First-principles data

At the r2SCAN+rVV10 level, Hg2Cd2SeTe3 in Pmmm, #47 (remark: doubtful: it includes the strain energy of another functional's geometry) shows a heat of formation of -0.25 eV/atom.
At the PBE level, Ge4Si5C3 in P3m1 (at 2 GPa) shows a computed VBM–CBM gap of 0.00 eV.
According to PBE, a two-dimensional (2D) nanosheet of SnBiAuTe4 has a mean nearest-neighbor separation of 2.995 Å, a thickness between the outermost atoms of 10.66 Å, a unit-cell edge length a of 4.340 Å and an average distance from the Au site to its 6 nearest neighbors of 2.943 Å.
According to PBE, Cd5SeTe4 in R3m (remark: without LO-TO splitting) has a highest optical phonon frequency at Γ of 175 cm^-1.
According to PBEsol, Pb2ZrNbO6 in Fm-3m, #225 (+2.4% biaxial strain in the (001) plane, other dimensions held) has a mean density of states in a window of roughly ±0.2 eV centred on EF of 0.394 states/eV per atom, an E_strain of 19.04 meV per atom and a ⟨σ∥⟩ (tension positive) of 9.070 GPa.
At the PBEsol level, MgCdZn2O4 in Pm, #6 (remark: without LO-TO splitting) shows a highest optical phonon frequency at Γ of 546 cm^-1.
According to PET-OMat-S (machine-learned potential), Sn3SiTe8 in P-3m1 (remark: doubtful: it includes the strain energy of another functional's geometry) has a heat of formation of -0.05 eV/atom.
According to MACE-MPA-0 (machine-learned potential), Pd6GeSi2 in P-6 (-1.5% biaxial strain in the (0001) plane) has a mean atomic volume of 14.7 Å^3/atom.
At the PET-OMat-S (machine-learned potential) level, ordered Sn0.2Si0.3Ge0.5 in C2, #5 shows a mean atomic volume of 24.7 Å^3/atom.
According to PBE, GeSi5 in P3m1, #156 (at 4 GPa) has a lowest zone-center optical phonon frequency (negative if imaginary) of 61.14 cm^-1.
At the GFN1-xTB (tight binding) level, Si2CN4 in Aea2 (+2% biaxial strain in the (001) plane, other dimensions held) shows an E_strain of 13.38 meV per atom and a ⟨σ∥⟩ (tension positive) of 7.208 GPa.
According to HSE06, ordered Hg0.5Zn0.5Se in P63mc, #186 has a computed VBM–CBM gap of 0.45 eV.
At the PBE level, ordered Mo0.5W0.5N in P3m1, #156 shows a mean atomic volume of 10.1 Å^3/atom.
At the PET-OMat-S (machine-learned potential) level, In2BAs3 in Imm2, #44 shows a mean atomic volume of 23.5 Å^3/atom.
At the PBEsol level, WSe3 in Pm-3m, #221 shows a C44 of 15.30 GPa, an isotropic Poisson ratio (VRH) of 0.333, a polycrystalline longitudinal sound velocity of 4.591 km/s, a transverse sound velocity vt of the polycrystalline aggregate of 2.299 km/s and a Debye characteristic temperature from elastic data of 249.2 K.
According to PBEsol, ordered MgS0.5Se0.5 in R-3m, #166 (+1.2% biaxial strain in the (11-20) plane) has a c-axis lattice parameter of 18.64 Å, a ρ of 3.467 g cm⁻³, a mean nearest-neighbor separation of 2.648 Å, a shortest Mg–neighbor distance in the first coordination shell of 2.629 Å, a distance from Mg to its farthest first-shell neighbor of 2.722 Å and a perpendicular strain ε⊥ along the (11-20) normal of -0.656 %.
At the MACE-MPA-0 (machine-learned potential) level, Li2SO3 in Cc, #9 shows a bulk modulus B0 of 53 GPa.
At the SCAN level, Pb3SeTe2 in C2/m shows a heat of formation of -0.46 eV/atom.
At the LDA level, Ga4N3As in P3m1, #156 (-1.5% uniaxial strain along [1-100]) shows a mean atomic volume of 13.3 Å^3/atom.
According to RPBE, TaNb2AsO10 in Pm, #6 has a mean atomic volume of 15.9 Å^3/atom.
At the PBEsol level, ordered Sn0.25Si0.75C in P-43m, #215 (-1.2% uniaxial strain along [111]) (remark: without LO-TO splitting) shows a highest optical phonon frequency at Γ of 794 cm^-1.
According to PET-MAD-S 1.6 (machine-learned potential), Cs2LiLaCl6 in P4/mmm has a Voigt–Reuss–Hill shear modulus of 11.29 GPa, a VRH-averaged elastic modulus E of 28.47 GPa, a C11 of 34.52 GPa, a C12 of 10.43 GPa, a C13 of 10.07 GPa and a C33 of 50.47 GPa.
At the MACE-MPA-0 (machine-learned potential) level, L12 NiAu3 shows a mean atomic volume of 16.3 Å^3/atom.
According to r²SCAN, SnCdO2 in Cm, #8 has an electron band mass of 0.19 m_e.
At the HSE06 level, HfSn3S3Se5 in Pm, #6 (remark: doubtful: the step to a band edge, which was taken from another method's bands, may not hold here) shows a computed Eg^dir of 0.806 eV.
At the PBE level, ordered CdSe0.5Te0.5 in R-3m, #166 (+2.4% uniaxial strain along [0001]) shows a mean atomic volume of 26.4 Å^3/atom.
According to MACE-MPA-0 (machine-learned potential), LaBaAlTiO6 in F-43m, #216 has a lowest zone-center optical phonon frequency (negative if imaginary) of -121.8 cm^-1.
At the PBEsol level, ordered Ge1.5Si1.5N4 in Imm2, #44 (-2.25% biaxial strain in the (001) plane, other dimensions held) (remark: doubtful) shows an E_strain of 21.02 meV per atom.
According to LDA, AlNbO4 in Cmmm, #65 (+1% uniaxial strain along [001]) has a lowest zone-center optical phonon frequency (negative if imaginary) of 24.53 cm^-1, an average high-frequency dielectric constant of 5.142 and a n∞ (orientational average) of 2.268.
According to r²SCAN, InC in Fm-3m, #225 has a mean density of states in a window of roughly ±0.2 eV centred on EF of 0.509 states/eV per atom, an average Fermi velocity of 7.990 10⁵ m/s, a Voigt–Reuss–Hill shear modulus of 64.09 GPa, a VRH-averaged elastic modulus E of 167.1 GPa, a C11 of 238.5 GPa and a C12 of 93.62 GPa.
According to r²SCAN, InAlPSb in Pmm2, #25 has a computed Eg^dir of 0.613 eV.
At the PBE level, BaNiSTe in Pmm2 shows a mean atomic volume of 26.4 Å^3/atom.